1. a free-standing (001) film of 6 cation layers cut from polar orthorhombic (Pca21) HfO2, polar axis c, 1×2 cell, with 2 × (OH⁻ added on the positive face and H⁺ added on the negative face), doped with 1 Al for Hf and 1 F for O per 52 Å² cell, dopants in the outermost cation layer at the polarization's negative face: r²SCAN on r²SCAN+rVV10 geometries (remark: the same calculation in r2SCAN+rVV10 missed its lab check) Al segregation energy with respect to the middle of the slab (negative values favor segregation) -1.577 eV per Al
2. a free-standing (100) film of 6 cation layers cut from polar orthorhombic (Pca21) ZrO2, polar axis c, 1×2 cell, bare, doped with 2 Al for Zr and 1 O vacancy per 51 Å² cell, dopants in the second cation layer: LDA on r²SCAN+rVV10 geometries (remark: the same calculation in r2SCAN+rVV10 missed its lab check; the doped film is only metastable; includes the doped film's leaving its phase with the dopants in the middle) Al segregation energy with respect to the middle of the slab (negative values favor segregation) 0.024 eV per Al